Simulation summary

CdZn4Se5 (I-4m2)
functional: HSE06
net magnetization: 0.00 μB/atom

CrTi4N5 (I4/mmm)
functional: r2SCAN
formation energy from the elements: -1.71 eV per atom